Simulation summary

Compound, Symmetry, Case, Functional, Average nearest-neighbor outward relaxation at the defect site [Å], Displacement d_max of the most displaced host atom [Å]
SiC7, P-42m, "neutral Si monovacancy, -1% biaxial strain in the (001) plane, 32-atom supercell", PBE, -0.041, 0.064
TiPBr, P3m1, "neutral Ti monovacancy, cell size N_atoms = 27", PBE+D3(BJ), 0.343, 1.197
ordered W0.5Mo0.5Si2, C2/m, "neutral W monovacancy, cell size N_atoms = 36", PBEsol, -0.048, 0.083
Ni2ScLuSb2, R3m, "neutral Lu monovacancy, cell size N_atoms = 24", r2SCAN, -0.018, 0.065
In3As2Sb, I-4m2, "neutral As monovacancy, cell size N_atoms = 30", PBEsol, -0.281, 0.588
Ge7C, P3m1, "neutral C monovacancy, cell size N_atoms = 32", r2SCAN, -0.180, 1.332
ordered Cd0.5Mg0.25Zn0.25S0.75Te0.25, Pm, "neutral Cd monovacancy (next to 3 S and 1 Te), cell size N_atoms = 32", r2SCAN, -0.134, 0.182
TaNb3N4, Pmm2, "neutral Nb-on-Ta antisite, 32-atom cell", r2SCAN, 0.014, 0.016